Computed values

Calculations on C₈H₆O₂ (#14) with r²SCAN+rVV10 yield an average partial charge on carbon by Bader partitioning of 0.23 e, an average partial charge on hydrogen by Bader partitioning of 0.09 e and an average partial charge on oxygen by Bader partitioning of -1.19 e. Calculations on LaNiIn3 (Pnma) with r²SCAN yield an average partial charge on lanthanum by Bader partitioning of 1.33 e, an average partial charge on nickel by Bader partitioning of -0.62 e and an average partial charge on indium by Bader partitioning of -0.24 e. Calculations on Sc₃CuGe₃ (#12) with r²SCAN yield an average partial charge on scandium by Bader partitioning of 1.50 e, an average partial charge on copper by Bader partitioning of -0.48 e and an average partial charge on germanium by Bader partitioning of -1.34 e. Calculations on RaSc2(SeO3)4 (P-1) with r²SCAN yield an average partial charge on radium by Bader partitioning of 1.75 e, an average partial charge on scandium by Bader partitioning of 2.18 e, an average partial charge on selenium by Bader partitioning of 2.09 e and an average partial charge on oxygen by Bader partitioning of -1.20 e.